Simulation summary

Formula	Space group	System	Functional	Remark	Result
Mo4S5Se3	#156	neutral antisite Se on the S sublattice (site 5 of 5), 36-atom supercell, referenced to the pure elements	PBE+D3(BJ)	-	energy of formation 0.46 eV
PtSiCSn	R3m	As substituting for Sn (3-fold site), 12.5% As	rev-vdW-DF2	-	DOS near EF (about ±0.4 eV) 0.252 states/eV per atom
CuInAl	#38	-	DFT (PBE)	-	DOS near EF (about ±0.4 eV) 0.346 states/eV per atom
SnGe7	#25	Sn-site Sb, substituted fraction x = 1/4	LAK	doubtful: it includes the strain energy of another functional's geometry	substitutional energy 0.60 eV